| compound | symmetry | system | method | remark | result |
|---|---|---|---|---|---|
| Sr2Rh4AgSb3 | P-4m2 | Pd substituting for Rh (site 1 of 3), 1 in 16 | r²SCAN | - | density of states within about 0.4 eV of the Fermi level 0.630 states/eV per atom |
| CuAsO$_{4}$ | I4$_{1}$md | (100) slab, t$_{film}$ = 9.5 Å | TM | - | ionization energy 7.33 eV |
| MgSiPAs | I2$_{1}$2$_{1}$2$_{1}$ | Se-on-As substitution, 1 of 10 replaced | r²SCAN | - | lattice constant a 5.742 Å; lattice constant b 5.848 Å; lattice constant c 10.54 Å; mean distance from the doped site to its 4 nearest neighbours 2.564 Å; change in volume per atom 0.205 % |
| NbNiB$_{2}$ | Pnma | (001) slab, t$_{film}$ = 12.2 Å | HSE06 | doubtful: it includes the strain energy of another functional's geometry | surface energy 3.19 J/m2 |
| Sc$_{4}$AsS$_{3}$ | I4/mmm | neutral missing S atom (site 1 of 2), 32-atom cell, chemical potentials of the pure elements | r²SCAN | - | defect formation energy 4.50 eV |
| ordered Hf$_{1.75}$Ti$_{0.25}$Sn | C2/m | - | optB88-vdW | - | theoretical band gap 0.00 eV |
| In$_{2}$Ga$_{4}$Te$_{3}$S$_{3}$ | Cm | - | HSE06+D3(BJ) | - | mean electron mass 0.29 m_e |
| MnAsS$_{4}$ | C2/m | 2D form, 1L | rVV10 | - | energy of formation -0.34 eV/atom |